We ran r2SCAN meta-GGA on an In atom (bonded to 6 O; 2.95 Å from the defect) at an O vacancy holding two H (charge +2; as one H on metal and a hydroxyl; the missing O was bonded to 3 In and 1 Ga; nearest metals Ga at 1.9 Å, In at 2.3 Å, In at 2.4 Å, In at 2.6 Å and In at 3.5 Å) in amorphous InGaZnO4 of low density (5.53 g/cm³) (remark: such values missed their lab check, which had only other elements; a learned potential made the glass; includes a lasting rearrangement of the glass) and found that its ¹¹⁵In NQCC (C_Q) is -80 MHz and its asymmetry parameter of the nuclear quadrupole interaction is 0.82.
We ran HSE06 on r2SCAN geometries on an In atom (bonded to 5 O; 3.41 Å from the defect) at interstitial H (charge -1; as H on metal; nearest metals Ga at 1.7 Å, In at 1.9 Å, Zn at 2.2 Å, Ga at 3.0 Å and In at 3.4 Å) in In-Ga-Zn oxide (amorphous, 3:1:2 metal atomic ratio) (remark: such values missed their lab check, which had only other elements; a learned potential made the glass; the structure isn't a minimum in HSE06; usually not the lowest form at this charge; the sign means little, as η is near 1) and found that its ¹¹⁵In NQCC (C_Q) is 198 MHz.
When an In atom (bonded to 5 O; 2.68 Å from the defect) at interstitial H (charge -1; as H on metal; nearest metals In at 1.9 Å, In at 1.9 Å, In at 2.7 Å, In at 2.7 Å and In at 3.4 Å) in amorphous In2O3 is calculated with HSE06 on r2SCAN geometries (remark: such values missed their lab check, which had only other elements; a learned potential made the glass; usually not the lowest form at this charge; includes a lasting rearrangement of the glass), the ¹¹⁵In NQCC (C_Q) is 201 MHz.
We ran LAK on r2SCAN geometries on an In atom (bonded to 6 O at 2.13 to 2.60 Å) in amorphous indium gallium oxide with an atomic In:Ga ratio of 3:1 (defect-free, quenched sample 2) (remark: such values missed their lab check, which had only other elements; a learned potential made the glass) and found that its ¹¹⁵In NQCC (C_Q) is 258 MHz.
We ran r2SCAN meta-GGA on an In atom (bonded to 6 O; 2.76 Å from the defect) at interstitial H (charge -1; as H on metal; nearest metals In at 1.8 Å, In at 2.1 Å, In at 2.8 Å, In at 2.8 Å and In at 2.8 Å) in amorphous In-Ga-Zn oxide (In:Ga:Zn = 10:1:1) (remark: such values missed their lab check, which had only other elements; a learned potential made the glass; usually not the lowest form at this charge) and found that its ¹¹⁵In NQCC (C_Q) is 165 MHz and its asymmetry parameter of the nuclear quadrupole interaction is 0.88.
When an In atom (bonded to 5 O; to 4 O without the defect; 2.75 Å from the defect) at interstitial H (charge +1; as a hydroxyl; nearest metals In at 2.7 Å, In at 2.8 Å, In at 2.9 Å, In at 3.0 Å and In at 3.1 Å) in In-Ga-Zn oxide (amorphous, 4:1:1 metal atomic ratio) is calculated with LAK on r2SCAN geometries (remark: such values missed their lab check, which had only other elements; a learned potential made the glass; includes a lasting rearrangement of the glass), the ¹¹⁵In NQCC (C_Q) is 162 MHz.
When an In atom (bonded to 6 O; 3.76 Å from the defect) at interstitial H (charge -1; as H on metal; nearest metals In at 1.7 Å, Zn at 2.3 Å, Ga at 3.0 Å, In at 3.4 Å and In at 3.4 Å) in amorphous In-Ga-Zn oxide (In:Ga:Zn = 2:1:1) is calculated with HSE06 on r2SCAN geometries (remark: such values missed their lab check, which had only other elements; a learned potential made the glass; usually not the lowest form at this charge), the ¹¹⁵In NQCC (C_Q) is -283 MHz.
When an In atom (with a share of the trapped electrons; neighbours O at 2.08, 2.19, 2.20 and 2.34 Å; nearest metal In at 2.81 Å; 2.25 Å from the defect) at an O vacancy (charge 0; the missing O was bonded to 4 In; nearest metals In at 2.2 Å, In at 2.2 Å, In at 2.4 Å, In at 2.4 Å and In at 3.1 Å) in In-Ga-Zn oxide (amorphous, 4:2:3 metal atomic ratio) is calculated with HSE06 on r2SCAN geometries (remark: such values missed their lab check, which had only other elements; a learned potential made the glass), the ¹¹⁵In NQCC (C_Q) is -316 MHz and the asymmetry parameter of the nuclear quadrupole interaction is 0.87.